DFT results

InAlGaP2As (#5); PBEsol; hardness (Vickers, empirical estimate) 5.919 GPa; polycrystalline longitudinal elastic wave velocity vl 5.455 km/s; isotropic aggregate VS 3.037 km/s; θD^el 355.7 K
SiTe (C2), sheet, 2 layers; r2SCAN+rVV10; VBM depth below vacuum 4.28 eV